Simulation summary

According to DFT (r2SCAN), one B atom captured by the Si monovacancy in Si$_{2}$Zr in Cmcm (minimum-energy V_Si site, B neighbors: 2 Si) has a closest B-Si contact of 2.09 Å and a B–vacancy distance (vacancy on the nearest ideal Si site) of 0.27 Å.